First-principles data

formula, case, theory, remark, oxygen-17 quadrupolar coupling C_Q [MHz], EFG asymmetry parameter η
InGaZnO4 quenched into the amorphous state at 3 K ps⁻¹, "O atom (bonded to 2 Ga and 2 Zn; 3.01 Å from the defect) at interstitial H (charge -1; as H on metal; nearest metals In at 1.8 Å, Ga at 2.7 Å, Zn at 2.9 Å, Ga at 2.9 Å and In at 2.9 Å)", r²SCAN, such values missed their lab check; a learned potential made the glass; usually not the lowest form at this charge; includes a lasting rearrangement of the glass, -2.86, 0.63